Simulation summary

SnPd₂Cu (space group Fm3̄m) by PBEsol (remark: without LO-TO splitting) => top zone-centre optical mode 183 cm-1
CsPbSbBr₆ (space group P312) by r2SCAN (remark: without LO-TO splitting) => top zone-centre optical mode 160 cm-1